{"formula": "trigonal Pd₂In₂Al", "sg": "P3̄m1", "xc": "DFT-r2SCAN", "electronic DOS at the Fermi energy [per eV per atom]": 0.24}
{"formula": "triclinic Ho₃AuO₆", "sg": "P1̄", "xc": "DFT-r2SCAN", "average volume per atom [Å³/atom]": 13}
{"formula": "triclinic Rb₄HgP₂S₈", "sg": "P1̄", "xc": "r2SCAN+rVV10", "average volume per atom [Å³/atom]": 28}
{"formula": "cubic Zr₃Pd", "sg": "Pm3̄n", "xc": "DFT-r2SCAN", "average volume per atom [Å³/atom]": 20}
{"formula": "monoclinic Zr₁₈Co₅Sn₄", "sg": "Pm", "xc": "DFT-r2SCAN", "E_f [eV/atom]": -0.3}
{"formula": "cubic Ba₂RhHfO₆", "sg": "Fm3̄m", "xc": "DFT-r2SCAN", "intensity reflection coefficient at 450 nm [%]": 16, "intensity reflection coefficient at 550 nm [%]": 15, "intensity reflection coefficient at 633 nm [%]": 18, "intensity reflection coefficient at 650 nm [%]": 17}
{"formula": "orthorhombic RaSrMgP₂", "sg": "Cmc2₁", "xc": "r2SCAN+rVV10", "calculated E_g^dir [eV]": 1.45, "calculated band gap including spin-orbit coupling [eV]": 1.27}
{"formula": "SrLaPd4Si4", "sg": "P4/mmm", "xc": "DFT-r2SCAN", "average volume per atom [Å³/atom]": 18}
{"formula": "tetragonal Y₂MgSn", "sg": "P4/mmm", "xc": "DFT-r2SCAN", "electron occupation of the 4d subshell per yttrium atom": 2.3, "centroid of the occupied Y 4d PDOS (E_F = 0) [eV]": -1.71, "electron occupation of the 5s subshell per tin atom": 1.4, "centroid of the occupied Sn 5s PDOS (E_F = 0) [eV]": -7.81, "electron occupation of the 5p subshell per tin atom": 3.3, "centroid of the occupied Sn 5p PDOS (E_F = 0) [eV]": -2.51}
{"formula": "Pr3OsI3", "sg": "P21/m", "xc": "r2SCAN+rVV10", "nearest-neighbour Pr–Os distance [angstrom]": 2.69, "nearest-neighbour Pr–I distance [angstrom]": 3.22}
{"formula": "hexagonal SrRuO₃", "sg": "P6₃/mmc", "xc": "DFT-r2SCAN", "L*": 47, "color coordinate a*": 6, "CIELAB b*": 3, "C* value in CIELAB color space": 7}
{"formula": "Na4BiSb3Te8", "sg": "R-3m", "xc": "r2SCAN+rVV10", "calculated band gap including spin-orbit coupling [eV]": 0.75}
{"formula": "Ca2MgBi2", "sg": "Ibam", "xc": "r2SCAN+rVV10", "c-axis hole effective mass [m_e]": 0.29, "hole effective mass along [010] [m_e]": 0.40, "a-axis hole effective mass [m_e]": 1.2}
{"formula": "rhombohedral RbK₂YCl₆", "sg": "R3", "xc": "DFT-HSE06", "calculated E_g^dir [eV]": 6.84, "calculated band gap including spin-orbit coupling [eV]": 6.76}
{"formula": "tetragonal Ni₇SiAs₂P₂", "sg": "I4/mmm", "xc": "DFT-r2SCAN", "average Ni Bader charge [e]": 0.01, "average Si Bader charge [e]": 0.43, "average As Bader charge [e]": -0.07, "average P Bader charge [e]": -0.19}
{"formula": "RbCd4AsP2", "sg": "R-3m", "xc": "DFT-HSE06", "calculated E_g^dir [eV]": 0.53, "calculated band gap including spin-orbit coupling [eV]": 0.47, "calculated smallest direct gap including spin–orbit coupling (SOC) [eV]": 0.47}
{"formula": "LaCo5P3", "sg": "Cmcm", "xc": "DFT-r2SCAN", "incompressibility [GPa]": 176}
{"formula": "Sc2Ni2Ga", "sg": "Cmmm", "xc": "DFT-r2SCAN", "N_3d(E_F) of Sc in states/(eV·Sc atom)": 0.54, "N_3d(E_F) of Ni in states/(eV·Ni atom)": 0.41, "N_4s(E_F) of Ga in states/(eV·Ga atom)": 0.033, "N_4p(E_F) of Ga in states/(eV·Ga atom)": 0.43}
{"formula": "orthorhombic NaAgZnCl₄", "sg": "Imma", "xc": "r2SCAN shifted to the HSE06 gap", "refractive index n_a at 589 nm": 1.79, "refractive index for 589 nm light polarised parallel to the b-axis": 1.81, "c-axis refractive index at 589 nm": 1.80}
{"formula": "orthorhombic MgPd₅Au₆", "sg": "Immm", "xc": "DFT-r2SCAN", "optical absorption per unit volume of a small spherical particle in water between 400 and 700 nm [μm²/μm³]": 20, "optical absorption per unit volume of a small spherical particle in water between 700 and 1350 nm [μm²/μm³]": 5.6}
{"formula": "orthorhombic Hf₃NiIr₂ZnGa₂", "sg": "Amm2", "xc": "DFT-r2SCAN", "average volume per atom [Å³/atom]": 16}
{"formula": "Y3Mg3PtAl2", "sg": "P-62m", "xc": "DFT-r2SCAN", "interband imaginary permittivity ε″ at 0.5 eV": 62, "interband imaginary permittivity ε″ at 0.75 eV": 43, "interband imaginary permittivity ε″ at 1 eV": 31, "interband imaginary permittivity ε″ at 1.25 eV": 24, "interband imaginary permittivity ε″ at 1.5 eV": 26, "interband imaginary permittivity ε″ at 2 eV": 18}
{"formula": "monoclinic CaY₂ScS₄", "sg": "P2/m", "xc": "DFT-r2SCAN", "bare plasma frequency ω_pl [eV]": 4.82, "v_F,rms [×10⁵ m/s]": 6.67, "figure of merit ρ_0λ [×10⁻¹⁶ Ω m²]": 15.0, "lowest free-carrier plasma energy [eV]": 4.59, "maximum plasma frequency [eV]": 5.04, "electrical resistivity times electron mean free path (ρ·λ) for transport along the best axis [×10⁻¹⁶ Ω m²]": 14.0}
{"formula": "orthorhombic CoNi₅Pd₂", "sg": "Immm", "xc": "DFT-r2SCAN", "average Co Bader charge [e]": 0.18, "average Ni Bader charge [e]": 0.05, "average Pd Bader charge [e]": -0.21}
{"formula": "orthorhombic MnCu₃Au₄", "sg": "Pmma", "xc": "DFT-r2SCAN", "electron occupation of the 3d subshell per manganese atom": 5.5, "centroid of the occupied Mn 3d PDOS (E_F = 0) [eV]": -3.39, "electron occupation of the 3d subshell per copper atom": 9.8, "centroid of the occupied Cu 3d PDOS (E_F = 0) [eV]": -2.51, "electron occupation of the 5d subshell per gold atom": 9.7, "centroid of the occupied Au 5d PDOS (E_F = 0) [eV]": -4.93}
{"formula": "orthorhombic ScAlB₄", "sg": "Cmmm", "xc": "DFT-r2SCAN", "remark": "metallic, and in good metals electrons carry most of the heat", "ratio of bulk to shear moduli (K/G)": 1.23, "longitudinal wave velocity [km/s]": 10.8, "shear wave velocity [km/s]": 6.75, "mean sound velocity v_m [km/s]": 7.44, "T_D [K]": 1052, "theoretical minimum κ_L [W/(m K)]": 3.1}
{"formula": "cubic Tl₂MnF₆", "sg": "Fm3̄m", "xc": "r2SCAN+U", "avg. Bader vol. (Tl) [Å^3]": 27.9, "avg. Bader vol. (Mn) [Å^3]": 6.1, "avg. Bader vol. (F) [Å^3]": 14.6}
{"formula": "cubic KSrB₁₂", "sg": "Fm3̄m", "xc": "DFT-r2SCAN", "wavelength of the dip in R(λ) [nm]": 690, "reflectance at the dip minimum [%]": 3}
{"formula": "cubic Ba₂ScAsO₆", "sg": "Fm3̄m", "xc": "DFT-r2SCAN", "nearest-neighbour As–O distance [angstrom]": 1.87, "nearest-neighbour Sc–O distance [angstrom]": 2.13, "nearest-neighbour Ba–O distance [angstrom]": 2.83}
{"formula": "hexagonal Sc₆Pd₂Si", "sg": "P6̄2m", "xc": "DFT-r2SCAN", "average volume per atom [Å³/atom]": 21}
{"formula": "monoclinic Pd₈SnAs₂", "sg": "C2/m", "xc": "DFT-r2SCAN", "average volume per atom [Å³/atom]": 16}
{"formula": "orthorhombic Tb₃CrSe₆", "sg": "Pnnm", "xc": "DFT-r2SCAN", "avg. Bader vol. (Tb) [Å^3]": 16.6, "avg. Bader vol. (Cr) [Å^3]": 11.0, "avg. Bader vol. (Se) [Å^3]": 28.3}